Computed values

With DFT (r2SCAN), we obtain for RuSi4P4 [P1, triclinic] (remark: without LO-TO splitting) a highest-frequency Γ mode without LO–TO splitting of 524 1/cm. Calculations on Ba2GaVO6 [Fm-3m, cubic] with DFT (PBEsol) yield a conduction-band effective mass of 1.56 m_e. With PBEsol+DMFT, we obtain for Ti2TaAl9 [Fmmm, orthorhombic] a largest local d moment surviving at long times in the paramagnet of 0.140 μ_B, a largest instantaneous d-shell magnetic moment of 1.661 μ_B and a mass enhancement factor of 1.110. With DFT (r2SCAN), we obtain for HgZnSTe [I212121] (+1.5% uniaxial strain along [001]) a total energy per atom referenced to zero strain of 0.660 meV/atom and a σ (uniaxial, tension positive) of 0.533 GPa. Calculations on Sr2Cu2MgO2Se2 [I4/mmm] with DFT (r2SCAN) yield a lowest optical phonon frequency at Γ (imaginary shown as negative) of 36.43 1/cm. With HSE12s, we obtain for Zn2InN [P63/mmc] (on the lattice of Mg2InN) a near-Fermi-level density of states (DOS, window half-width ≈ 0.2 eV) of 0.247 states/eV per atom. Calculations on Y3Sc2InN6 [C2/m, monoclinic] with hybrid DFT (HSE06) yield a calculated band-gap energy of 1.67 eV. Calculations on GeSb3 [R-3m] with SevenNet-l3i5 (machine-learned potential) yield a lowest optical phonon frequency at Γ (imaginary shown as negative) of 46.77 1/cm. With DFT (r2SCAN), we obtain for Na3Ta2NbO9 [Cmmm, orthorhombic] a formation energy from the elements of -2.82 eV/atom. With r2SCAN+D3(BJ), we obtain for SnPtS2Te2 [P3m1, trigonal] (+2% equibiaxial strain in (0001)) an a-axis lattice constant of 3.911 Å, a cell parameter along the c axis of 11.42 Å, a calculated density of 6.947 g/cc, an avg. NN distance r_NN of 2.657 Å, a shortest bond length from Te to its first coordination sphere of 2.665 Å and a largest Te–ligand distance in the first coordination shell of 2.672 Å. With hybrid DFT (HSE06), we obtain for TaMo2 [Cmcm, orthorhombic] (remark: doubtful: it includes the strain energy of another functional's geometry) a formation energy from the elements of -0.14 eV/atom. With PET-OMat-S (machine-learned potential), we obtain for La2Ru4ZnSn3 [P-4m2, tetragonal] a formation energy from the elements of -0.26 eV/atom.